Computed values

Ni2Si (dinickel silicide) (space group Pnma), stoichiometric compound / r2SCAN + transition-state theory with r2SCAN vibrations (remark: this method missed its lab check on diffusion in compounds; a lower path may exist) / Arrhenius activation energy at 300 °C of the net-transport (not tracer) diffusivity of Ni (along b) 1.85 eV / log10 of the net-transport (not tracer) diffusivity of Ni in cm²/s at 100 °C (along b) -27.2 / log10 of the net-transport (not tracer) diffusivity of Ni in cm²/s at 300 °C (along b) -18.5 / log10 of the net-transport (not tracer) diffusivity of Ni in cm²/s at 400 °C (along b) -16.0 / prefactor of the net-transport (not tracer) diffusivity of Ni (along b) 0.006 cm²/s / activation volume of the net-transport (not tracer) diffusivity of Ni (along b) 0.71 atomic volumes
Al3Ni (space group Pnma), stoichiometric compound / r2SCAN + transition-state theory with r2SCAN vibrations (remark: this method missed its lab check on diffusion in compounds; leaves out a mechanism that could be faster; a lower path may exist) / Arrhenius activation energy at 300 °C of the net-transport (not tracer) diffusivity of Ni (along c) 2.56 eV / log10 of the net-transport (not tracer) diffusivity of Ni in cm²/s at 100 °C (along c) -35.4 / log10 of the net-transport (not tracer) diffusivity of Ni in cm²/s at 300 °C (along c) -23.3 / log10 of the net-transport (not tracer) diffusivity of Ni in cm²/s at 400 °C (along c) -20.0 / prefactor of the net-transport (not tracer) diffusivity of Ni (along c) 0.2 cm²/s / activation volume of the net-transport (not tracer) diffusivity of Ni (along c) 0.27 atomic volumes
Ni5Al3 (space group Cmmm), stoichiometric crystal, with the a axis shorter than b / r2SCAN + transition-state theory with r2SCAN vibrations (remark: this method missed its lab check on diffusion in compounds; a lower path may exist) / Arrhenius activation energy at 300 °C of the net-transport (not tracer) diffusivity of Ni (along b) 2.51 eV / log10 of the net-transport (not tracer) diffusivity of Ni in cm²/s at 100 °C (along b) -35.4 / log10 of the net-transport (not tracer) diffusivity of Ni in cm²/s at 300 °C (along b) -23.6 / log10 of the net-transport (not tracer) diffusivity of Ni in cm²/s at 400 °C (along b) -20.3 / prefactor of the net-transport (not tracer) diffusivity of Ni (along b) 0.03 cm²/s / activation volume of the net-transport (not tracer) diffusivity of Ni (along b) 0.77 atomic volumes
Ni3Si (trinickel silicide) (space group Pm-3m), off-stoichiometric, +0.2 at.% Ni / r2SCAN + transition-state theory with r2SCAN vibrations (remark: this method missed its lab check on diffusion in compounds; uses lower magnetic states in which it wasn't relaxed) / Arrhenius activation energy at 300 °C of the net-transport (not tracer) diffusivity of Ni 2.83 eV / log10 of the net-transport (not tracer) diffusivity of Ni in cm²/s at 100 °C -38.0 / log10 of the net-transport (not tracer) diffusivity of Ni in cm²/s at 300 °C -24.7 / log10 of the net-transport (not tracer) diffusivity of Ni in cm²/s at 400 °C -21.0 / prefactor of the net-transport (not tracer) diffusivity of Ni 2 cm²/s / activation volume of the net-transport (not tracer) diffusivity of Ni 0.93 atomic volumes